Computed values

Crystal, Symmetry, Case, Method, Result, experimental value
ordered Ga0.8Al0.2Sb, R3m, -, DD-r2SCANH, theoretical smallest direct gap 0.822 eV, "Ga0.8Al0.2Sb (alloy, F-43m): band gap = 0.94 eV (300 K, cast ingot, p-type 8.6e17 to 2.8e18 cm-3, optical)"
ordered Cd0.25Hg0.25Zn0.5Se, Cm, -, HLE17, theoretical smallest direct gap 1.158 eV, -
La2S2Te, P-3m1, -, optB88-vdW, theoretical smallest direct gap 2.179 eV, -
Cd2Sc3InO8, R-3m, -, revM11, theoretical smallest direct gap 9.685 eV, -
BeCu2SnTe4, I-4, -, r2SCAN50+SOC, theoretical smallest direct gap 3.246 eV, -
CsK3H4, I4/mmm, -, HSE06 hybrid DFT, theoretical smallest direct gap 3.560 eV, -
AgCuIn2S4, I-42m, -, HSE06 hybrid DFT, theoretical smallest direct gap 1.142 eV; hole conductivity effective mass (directional harmonic mean) 0.384 mₑ, -
Cs3SeO4H, P-43m, -, r2SCAN+D4, theoretical smallest direct gap 2.943 eV, -
InGa2AlSb4, Cm, -, DFT-LDA, theoretical smallest direct gap 0.274 eV, -
ordered Mg0.75Zn0.25O, Pmmm, at 16 gigapascals, DD-r2SCANH, theoretical smallest direct gap 7.794 eV, -
K2SrTa2O7, I4/mmm, at 3 GPa, HSE06 hybrid DFT, theoretical smallest direct gap 4.012 eV, -
YScIn2N4, P4mm, under biaxial strain of -1% in the (001) plane, HISS, theoretical smallest direct gap 2.277 eV; energy difference ΔE with respect to the unstrained lattice 2.677 meV atom⁻¹; half-trace of the in-plane stress tensor (compression negative) -3.452 GPa, -